Relaxed structures from a DFT study of the aqueous cleavage of the Si-N bond of Si(NH2)3-NHSi(CH3)3 (a cluster model of SiCN) by water (helped by H3PO4); 3 further explicit waters

They can include metastable forms and fragments. Learned potentials proposed many of the starting structures.

The reactants' complex (3 C, 27 H, 4 N, 8 O, 1 P and 2 Si atoms, singlet), relaxed in B3LYP-D4 in a continuum of water:
45
pbc="F F F"
C 0.564 -2.052 -2.125
Si 1.213 -0.317 -1.887
C 2.976 -0.371 -1.263
C 1.138 0.635 -3.494
N 0.174 0.448 -0.694
Si 0.012 2.052 -0.199
N 1.336 2.985 -0.683
N -0.054 1.981 1.641
N -1.51 2.771 -0.554
O 1.89 -3.221 1.513
O -1.294 -1.869 0.891
P -1.269 -1.393 2.408
O -2.302 -2.358 3.183
O -1.842 -0.01 2.557
O 0.133 -1.626 2.902
O 2.069 0.284 2.517
O -3.511 1.105 0.686
O -3.391 -1.284 -0.551
H -0.485 -2.043 -2.462
H 1.163 -2.581 -2.886
H 0.617 -2.632 -1.19
H 3.359 0.642 -1.057
H 3.646 -0.844 -2.001
H 3.038 -0.953 -0.327
H 1.763 0.146 -4.26
H 1.503 1.666 -3.367
H 0.105 0.683 -3.875
H -0.399 -0.231 -0.184
H 2.3 2.684 -0.559
H 1.264 3.992 -0.803
H 0.829 1.567 2.012
H -0.186 2.898 2.084
H -1.705 3.69 -0.153
H -1.781 2.782 -1.539
H 1.235 -2.656 1.987
H 2.015 -2.78 0.66
H -2.145 -1.694 0.373
H -2.025 -3.289 3.213
H -0.805 1.344 1.996
H 2.558 0.016 1.724
H 1.397 -0.429 2.652
H -2.977 0.722 1.423
H -2.872 1.703 0.224
H -3.552 -0.373 -0.179
H -4.193 -1.79 -0.352

The products' complex (3 C, 27 H, 4 N, 8 O, 1 P and 2 Si atoms, singlet), relaxed in B3LYP-D4 in a continuum of water:
45
pbc="F F F"
C 2.314 2.011 1.426
Si 3.091 1.301 -0.102
C 2.031 1.479 -1.616
C 4.847 1.847 -0.358
N 3.174 -0.51 0.214
Si -3.601 -0.209 -0.492
N -5.216 -1.226 -0.018
N -4.515 0.718 -1.599
N -1.975 0.809 -0.965
O -2.872 -1.663 -0.879
O -1.354 -2.509 1.326
P -0.149 -1.412 1.435
O -0.804 -0.033 1.518
O 0.686 -1.557 0.15
O 0.616 -1.813 2.683
O -3.429 0.203 1.109
O 3.201 -1.198 3.002
O -0.516 -1.609 -2.191
H 1.327 1.56 1.609
H 2.947 1.838 2.31
H 2.18 3.099 1.308
H 1.014 1.101 -1.428
H 2.457 0.925 -2.468
H 1.957 2.541 -1.901
H 5.297 1.341 -1.228
H 5.461 1.627 0.53
H 4.883 2.934 -0.538
H 2.209 -0.952 0.128
H -5.942 -0.641 0.408
H -4.992 -1.953 0.667
H -5.505 0.582 -1.778
H -4.126 1.458 -2.175
H -1.256 0.609 -0.248
H -2.134 1.821 -0.949
H 3.806 -1.007 -0.423
H -1.959 -2.312 0.572
H -5.646 -1.7 -0.819
H -2.059 -1.653 -1.449
H -0.308 -2.456 -2.613
H 3.463 -0.731 1.191
H -2.479 0.171 1.409
H 2.228 -1.405 2.904
H 3.234 -0.396 3.544
H -0.011 -1.609 -1.323
H -1.577 0.581 -1.881

An intermediate (3 C, 27 H, 4 N, 8 O, 1 P and 2 Si atoms, singlet), relaxed in B3LYP-D4 in a continuum of water:
45
pbc="F F F"
C -1.213 -2.754 0.242
Si -2.107 -1.191 0.691
C -3.951 -1.464 0.628
C -1.62 -0.414 2.304
N -1.825 0.054 -0.643
Si -0.094 0.802 -1.163
N 0.121 -0.636 -2.457
N -0.272 2.188 0.189
N 1.548 1.621 -1.751
O 2.913 -1.371 -2.849
O 0.694 -0.167 0.004
P 2.14 -0.658 0.504
O 3.114 0.499 0.216
O 2.5 -1.907 -0.3
O 1.989 -0.945 1.994
O 1.58 1.062 3.679
O -0.863 1.806 -2.343
O 2.279 2.708 1.517
H -1.474 -3.068 -0.783
H -0.122 -2.651 0.311
H -1.534 -3.557 0.925
H -4.265 -1.851 -0.356
H -4.251 -2.199 1.393
H -4.502 -0.528 0.822
H -2.138 0.55 2.441
H -0.538 -0.25 2.375
H -1.928 -1.075 3.13
H 2.678 1.937 1.028
H -0.379 -0.458 -3.333
H -0.214 -1.536 -2.101
H -0.862 1.904 0.976
H -0.683 3.047 -0.188
H 1.796 1.374 -2.713
H 1.496 2.644 -1.738
H 3.524 -0.622 -2.891
H 0.639 2.442 0.625
H -1.792 1.641 -2.551
H -2.444 0.848 -0.432
H 1.114 -0.81 -2.708
H -2.257 -0.335 -1.492
H 1.745 0.286 3.063
H 2.833 -1.586 -1.869
H 2.335 1.328 -1.131
H 2.265 0.995 4.361
H 2.029 2.299 2.376

An intermediate (3 C, 27 H, 4 N, 8 O, 1 P and 2 Si atoms, singlet), relaxed in B3LYP-D4 in a continuum of water:
45
pbc="F F F"
C -2.902 -3.222 0.637
Si -1.946 -1.749 1.257
C -1.385 -1.975 3.017
C -2.905 -0.172 1.05
N -0.393 -1.73 0.269
Si -0.045 -0.539 -1.269
N 1.594 -1.19 -1.354
N 0.345 0.691 -2.75
N -1.381 -1.175 -2.128
O -0.354 3.286 -1.021
O 3.059 1.966 0.591
P 2.814 0.837 1.576
O 3.618 0.837 2.835
O 1.261 0.844 1.986
O 3.049 -0.558 0.834
O 1.638 4.232 0.555
O 2.814 2.026 -2.081
O -0.175 0.747 -0.212
H -3.804 -3.36 1.256
H -3.231 -3.097 -0.407
H -2.3 -4.143 0.703
H -0.826 -2.916 3.141
H -0.734 -1.142 3.329
H -2.254 -2.001 3.694
H -3.13 0.035 -0.007
H -3.86 -0.281 1.591
H -2.368 0.691 1.469
H 0.376 -1.537 0.922
H 2.152 -0.938 -2.169
H 1.672 -2.201 -1.237
H 0.474 0.205 -3.643
H -0.395 1.383 -2.898
H -1.917 -1.984 -1.834
H -1.602 -0.915 -3.084
H 0.656 0.843 1.186
H -0.26 1.677 -0.554
H 1.221 1.222 -2.565
H -0.218 -2.696 -0.033
H 3.57 1.55 -2.455
H 1.348 4.444 1.455
H 2.174 3.396 0.644
H 0.325 3.709 -0.431
H 2.92 1.947 -1.097
H 2.505 -0.722 -0.016
H -1.201 3.675 -0.755

An intermediate (3 C, 27 H, 4 N, 8 O, 1 P and 2 Si atoms, singlet), relaxed in B3LYP-D4 in a continuum of water:
45
pbc="F F F"
C 2.761 0.551 1.23
Si 0.975 0.246 1.684
C 0.335 1.661 2.727
C 0.835 -1.36 2.628
N 0.121 0.156 0.131
Si -1.559 0.471 -0.291
N -2.395 -0.67 -1.351
N -2.336 1.917 0.193
N -2.208 -0.521 1.257
O 2.584 1.238 -2.32
O 0.599 -0.456 -3.042
P 0.551 -1.94 -2.702
O 0.907 -2.099 -1.14
O -0.966 -2.424 -2.806
O 1.412 -2.867 -3.49
O -1.242 -3.224 0.553
O -0.987 1.317 -1.926
O 0.831 3.183 -1.581
H 3.391 0.578 2.135
H 2.878 1.513 0.706
H 3.144 -0.248 0.573
H -0.712 1.522 3.041
H 0.945 1.758 3.641
H 0.398 2.611 2.172
H -0.187 -1.577 2.974
H 1.48 -1.303 3.521
H 1.177 -2.21 2.017
H 0.723 0.657 -0.525
H -3.113 -1.249 -0.917
H -2.827 -0.21 -2.154
H -2.211 2.792 -0.308
H -2.646 2.073 1.147
H -3.233 -0.54 1.278
H -1.892 -1.507 1.192
H 1.915 0.551 -2.58
H 3.05 0.859 -1.559
H -0.381 2.113 -1.79
H 0.622 -1.285 -0.601
H -1.556 -1.805 -2.244
H -0.821 -3.685 1.294
H -0.504 -3.009 -0.05
H -0.431 0.661 -2.46
H -1.921 -0.163 2.172
H 0.93 3.376 -0.635
H 1.563 2.547 -1.796

An intermediate (3 C, 27 H, 4 N, 8 O, 1 P and 2 Si atoms, singlet), relaxed in B3LYP-D4 in a continuum of water:
45
pbc="F F F"
C 0.193 -3.201 0.834
Si -0.968 -1.922 0.123
C -1.685 -2.528 -1.495
C -2.35 -1.566 1.328
N -0.098 -0.405 -0.142
Si 1.335 -0.23 -1.138
N 0.284 0.398 -2.706
N 1.964 -1.479 -2.122
N 2.525 -0.825 0.321
O 1.969 1.318 -1.042
O 2.405 1.736 1.578
P 1.193 2.068 2.421
O 0.473 3.375 1.831
O 1.382 2.298 3.884
O 0.113 0.886 2.246
O -2.199 1.83 -0.695
O -2.537 1.83 2.105
O 0.17 3.344 -0.842
H 0.648 -2.859 1.778
H 0.998 -3.472 0.132
H -0.374 -4.121 1.054
H -2.266 -3.455 -1.35
H -0.89 -2.735 -2.23
H -2.359 -1.77 -1.929
H -3.032 -0.796 0.933
H -1.96 -1.212 2.295
H -2.94 -2.48 1.51
H 0.11 0.392 1.354
H -0.314 1.198 -2.478
H 0.885 0.7 -3.479
H 2.623 -2.178 -1.796
H 1.652 -1.672 -3.068
H 3.496 -0.929 0.009
H 2.256 -1.717 0.744
H -0.336 -0.328 -3.078
H 2.265 1.565 -0.126
H 0.365 3.389 0.839
H 2.538 -0.114 1.07
H -0.8 0.301 -0.408
H -1.437 2.435 -0.808
H -2.385 1.855 0.269
H -2.523 2.741 2.433
H -1.626 1.498 2.262
H 0.869 2.687 -1.082
H 0.368 4.153 -1.338

An intermediate (3 C, 27 H, 4 N, 8 O, 1 P and 2 Si atoms, singlet), relaxed in B3LYP-D4 in a continuum of water:
45
pbc="F F F"
C 0.837 2.343 -1.944
Si 1.747 1.055 -0.963
C 2.579 -0.192 -2.057
C 2.882 1.799 0.305
N 0.424 0.182 -0.025
Si 0.75 -1.262 1.066
N 0.581 -2.451 -0.477
N 2.333 -1.816 1.327
N 0.944 -0.066 2.614
O -1.147 2.221 1.236
O -2.556 -2.521 0.091
P -2.798 -1.401 -0.92
O -1.527 -1 -1.662
O -3.751 -2.003 -2.106
O -3.538 -0.214 -0.301
O -0.656 -1.807 1.73
O -2.711 0.163 2.278
O -2.751 2.235 -1.03
H 0.097 1.879 -2.616
H 1.549 2.916 -2.561
H 0.31 3.049 -1.283
H 3.302 0.329 -2.707
H 3.132 -0.948 -1.478
H 1.85 -0.702 -2.707
H 3.645 2.414 -0.2
H 3.402 1.025 0.889
H 2.326 2.45 0.998
H -0.084 0.927 0.511
H 0.402 -3.415 -0.18
H -0.216 -2.159 -1.077
H 2.782 -2.533 0.766
H 2.934 -1.5 2.083
H 1.031 -0.618 3.474
H 0.128 0.539 2.752
H -1.706 1.585 1.741
H -1.679 2.375 0.42
H -3.088 1.321 -0.806
H 1.409 -2.483 -1.078
H 1.763 0.55 2.583
H -4.627 -2.27 -1.783
H -1.371 -2.18 1.118
H -2.008 -0.514 2.322
H -3.087 0.026 1.369
H -0.306 -0.132 -0.716
H -3.531 2.807 -0.999

An intermediate (3 C, 27 H, 4 N, 8 O, 1 P and 2 Si atoms, singlet), relaxed in B3LYP-D4 in a continuum of water:
45
pbc="F F F"
C -2.257 -1.834 1.213
Si -0.465 -1.413 1.557
C -0.28 -1.074 3.392
C 0.654 -2.824 1.055
N 0.028 -0.024 0.633
Si -0.541 1.578 0.641
N 1.016 2.311 1.546
N -1.574 2.281 1.786
N -0.024 2.456 -0.908
O -2.151 1.191 -0.407
O 0.766 0.663 -2.774
P 1.807 -0.439 -2.52
O 2.388 -0.39 -1.115
O 3.101 -0.074 -3.463
O 1.311 -1.813 -2.942
O -1.136 -2.717 -2.43
O -1.786 -0.062 -2.569
O 3.335 1.827 -0.053
H -2.927 -1.014 1.522
H -2.558 -2.736 1.773
H -2.423 -2.024 0.14
H -0.902 -0.216 3.696
H 0.767 -0.838 3.644
H -0.589 -1.945 3.995
H 0.391 -3.741 1.608
H 0.572 -3.04 -0.022
H 1.708 -2.588 1.273
H 0.908 -0.161 0.113
H 1.13 1.863 2.46
H 0.972 3.322 1.719
H -2.588 2.279 1.727
H -1.24 2.711 2.643
H 0.346 1.758 -1.634
H 0.711 3.159 -0.783
H -2.89 0.791 0.079
H 2.882 -0.07 -4.409
H 1.9 2.136 1.019
H -0.837 0.199 -2.749
H -2.027 0.622 -1.274
H -0.192 -2.416 -2.577
H -1.15 -3.088 -1.536
H -1.725 -1.043 -2.456
H -0.812 2.938 -1.354
H 2.997 1.002 -0.512
H 3.384 2.499 -0.748
